Formula  Symmetry  System  Functional  Remark  Result
N_O in amorphous In-Ga-Zn-O (In:Ga:Zn = 2:1:2)  -  on the oxygen site formerly bound to gallium at 1.94 Å, zinc at 1.98 and 1.99 Å and indium at 2.22 Å  DD-PBE0  a learned potential made the glass; not checked against measurements, and a related check on crystals missed; a single hole may be bound too weakly; one site in one model; includes a lasting rearrangement of the glass  effective correlation energy U_eff -0.41 eV
reaction TaH3Cp2* → TaH3(Cp)* + (Cp)* on Si-terminated TaSi2(10-12)  -  -  optB88-vdW//rev-vdW-DF2  this method puts whole depositions too far uphill; the surface itself rearranges  ΔE of reaction with adsorbates at infinite separation -0.94 eV
α-cristobalite SiO2(101) (4.9 single silanols per nm²) with adsorbed C2F4  -  molecularly adsorbed at 0.61 per nm²  HSE06-D3//r²SCAN+rVV10  the same calculation in r2SCAN+rVV10 missed its lab check; at best metastable, as a reacted form is lower in r2SCAN+rVV10  energy of adsorption, negative when adsorption is favorable -0.26 eV
the aqueous cleavage of the Si-C bond of SiF3-CH2SiH3 (a cluster model of SiC or SiCO) by acid hydrolysis with H3O⁺  -  3 further explicit waters, etchant at 1 mol/L, associative path  DLPNO-CCSD(T)/CBS//B3LYP-D4 plus ωB97M-V/SMD solvation  this method missed its lab check; probably too high, as the hydronium must stay beside the bond  free energy of the pre-reaction complex with respect to the isolated reactants at 25 °C 41.2 kJ mol⁻¹; free energy ΔG of the reaction intermediate referenced to infinitely separated reactants (adduct, 25 °C) 73.6 kJ mol⁻¹; Gibbs energy of the second transition state relative to the separated reactants (Si-O forms, Si-C breaks and 3 H transfers, 25 °C) 196.1 kJ/mol; G(product complex) − G(separated reactants) at 25 °C -21.3 kJ mol⁻¹
lone indium atom on a free-standing one-layer 1H-MoTe2 membrane with one vacant Te column (two Te atoms missing)  -  at its landing site  r²SCAN+rVV10  -  net Bader charge of In 0.39 e; local magnetic moment on the In atom from Hirshfeld partitioning 0.01 Bohr magnetons; net magnetic moment (spin) 1 Bohr magnetons; minimum In–Mo distance 3.24 angstrom
2H-tungsten(IV) selenide  P6_3/mmc  V(Se)-Cl(Se) complex, 2H polytype, at the measured lattice, charge +1, atom: Se with 3 W at 2.52 to 2.53 Å and 1 Cl at 3.25 Å, 3.2 Å from the defect  PBEsol ΔSCF on r²SCAN geometries  such values missed their lab check, which had only other elements  Se 3d BE shift vs. pristine crystal 0.46 eV
cubic calcium difluoride  Fm-3m  Sb(Ca) center  r²SCAN  this charge state isn't settled  nearest-neighbor Sb-F distance (charge state -2) 2.17 angstrom; Sb displacement from the ideal lattice site, charge state -2 0.83 angstrom; nearest-neighbor Sb-F distance (charge state -3) 2.31 angstrom; Sb displacement from the ideal lattice site, charge state -3 1.00 angstrom; nearest-neighbor Sb-Ca distance (charge state -4) 3.07 angstrom; Sb displacement from the ideal lattice site, charge state -4 1.02 angstrom
monoclinic (P21/c) Hf0.5Zr0.5O2 with Ga on 12.5% of the cation sites and compensating vacancies on 3.12% of the O sites  -  clamped to the polar phase's (001) plane at -2% biaxial strain, in its own lowest orientation, one quasi-random Hf14Zr14Ga4O62 cell  r²SCAN+rVV10  -  effective coordination number of oxygen 3.3; mean bond length around O 2.088 angstrom